Computed values

With WC, we obtain for rhombohedral ScKSe2 (#166) a cell volume per atom of 25.5 Å³/atom.
With HSE12, we obtain for rhombohedral zinc silicon arsenide (#160) (at a pressure of 6 GPa) a cell volume per atom of 20.4 Å³/atom.
With PET-OMAD-S (machine-learned potential), we obtain for monoclinic SnIn3Ca2 (#8) a cell volume per atom of 26.7 Å³/atom.
Calculations on Ta4InGeN2 (P-6m2) with PET-OMat-S (machine-learned potential) yield a cell volume per atom of 15.0 Å³/atom.